First-principles data

BeAlGaTe3Se (P1) / r2SCAN (remark: doubtful) / average electron effective mass: 0.37 m₀
Cd2Hg2PbSe5 (I-4m2, No. 119) / PBEsol (remark: doubtful: the gap is so narrow that the bands may be inverted) / average electron effective mass: 0.08 m₀
CsF5Rb4 (C2/m, No. 12) / r2SCAN / average electron effective mass: 0.46 m₀
At6H3LaSc2 (Cm, No. 8) / r²SCAN+D3(BJ) (remark: doubtful) / average electron effective mass: 1.34 m₀
F4HgSr (P4/mmm, No. 123) / LDA / average electron effective mass: 0.47 m₀
C5GeSi4 (I-4m2, No. 119) / r2SCAN (remark: doubtful) / average electron effective mass: 0.29 m₀
AgCuAl2S4 (I-4) / LDA / average electron effective mass: 0.20 m₀
Cl4KRb2Tl (P2/m, No. 10) / N12 / average electron effective mass: 0.69 m₀
AsInSeZn (R3m, No. 160) / MVS / average electron effective mass: 0.14 m₀
BiGaK2O4 (P2/m, No. 10) / r2SCAN / average electron effective mass: 0.62 m₀
AsS3Sn (R-3, No. 148) / optB88-vdW / average electron effective mass: 0.40 m₀
Ba2HfO6Pd (Fm-3m, No. 225) / rSCAN (remark: doubtful) / average electron effective mass: 0.42 m₀
CdZn2SSe2 (I-4m2) / r2SCAN / average electron effective mass: 0.13 m₀
Au2CuPS4 (I-4, No. 82) / r2SCAN / average electron effective mass: 0.14 m₀
AlGaIn2Sb4 (R3m, No. 160) / HSE06 / average electron effective mass: 0.04 m₀
AgCs2GaF6 (P-3m1) / PBEsol / average electron effective mass: 0.57 m₀